crystal & system & method & remark & E$_{seg}$ vs. mid-film position (negative = favourable) [eV per Gd] \\
\hline
freestanding (111)-oriented monoclinic HfO$_{2}$ (P21/c) thin film with a thickness of 6 cation layers & clean surfaces, 2 Gd substituting for Hf and 1 O vacancy per 49 Å² cell, dopants in the subsurface (second) cation layer & PBEsol on r2SCAN+rVV10 geometries & the same calculation in r2SCAN+rVV10 missed its lab check & -0.578 \\